Simulation summary

We ran ωB97X-D3(BJ) on gaseous Pd(O2CH)2⁻ (doublet, anion of: bis(formato)palladium) and found that its Pd partial atomic charge (Hirshfeld) is 0.46 e, its Hirshfeld charge on each formato ligand is -0.73 e, its Hirshfeld atomic spin population of palladium is 0.84 and its Hirshfeld spin population on each formato ligand is 0.08. We ran ωB97X-D3(BJ) on gaseous PdCl2(PMe3) (name: dichloro(trimethylphosphine)palladium) and found that its Pd partial atomic charge (Hirshfeld) is 0.50 e, its lowest Hirshfeld partial charge on any Cl atom is -0.44 e, its maximum Cl partial atomic charge (Hirshfeld) is -0.42 e and its Hirshfeld charge on the trimethylphosphine ligand is 0.35 e. When gaseous PdCl⁺ (triplet, cation of: palladium monochloride) is calculated with ωB97X-D3(BJ), the Pd partial atomic charge (Hirshfeld) is 0.89 e, the Cl partial atomic charge (Hirshfeld) is 0.11 e, the Hirshfeld atomic spin population of palladium is 1.19 and the Hirshfeld atomic spin population of chlorine is 0.81.